Computed values

| Compound | Symmetry | System | Theory | Remark | Formation energy from the elements [eV/atom] | experimental value |
|---|---|---|---|---|---|---|
| In2GaAsSb2 | Imm2 | - | r²SCAN | - | -0.26 | - |
| Cd4S2TeSe | P4mm, no. 99 | - | optB88-vdW | doubtful: it includes the strain energy of another functional's geometry | -0.53 | - |
| MgSb2O5 | Cmcm, no. 63 | - | PW91 | - | -1.47 | - |
| B2NAs | P-6m2 | - | rVV10 | - | 0.67 | - |
| LiBaP | P-62m | - | PET-OMat-S (machine-learned potential) | - | -0.85 | - |
| TaRuNiCo | Pmmm, no. 47 | - | PET-OMat-S (machine-learned potential) | - | -0.27 | - |
| Mg3Cd3S5Se | P3m1, no. 156 | - | PBEsol | - | -1.01 | - |
| TaAl2 | Cmmm, no. 65 | - | MACE-MPA-0 (machine-learned potential) | - | -0.23 | - |
| wurtzite zinc monoselenide | P63mc, no. 186 | - | PET-MAD-S 1.6+D3(BJ) (machine-learned potential) | - | -0.85 | ZnSe (α, F-43m): formation enthalpy = -164.5 kJ/mol (298.15 K, vapour pressure) |
| CdSn3O4 | P4mm, no. 99 | - | SevenNet-0 (machine-learned potential) | doubtful: it includes the strain energy of another functional's geometry | -1.21 | - |
| ordered Ge0.5Si0.5O2 | Pmn21, no. 31 | - | PBE | doubtful: it includes the strain energy of another functional's geometry | -2.03 | - |
| ordered ReS1.5Se0.5 | P3m1, no. 156 | - | PBEsol | doubtful: it includes the strain energy of another functional's geometry | -0.31 | - |
| diniobium pentoxide | P2/m, no. 10 | - | SevenNet-l3i5+D3(BJ) (machine-learned potential) | - | -2.48 | formation enthalpy = -454 kcal/mol (high-temperature form, 298 K) |
| orthorhombic CsAgCl2 | - | - | PBE | - | -1.25 | - |
| TaSiGe2 | R3m, no. 160 | - | PBE | - | 0.61 | - |
| SnPtS4 | - | nanosheet | PBE | doubtful: it includes the strain energy of another functional's geometry | -0.39 | - |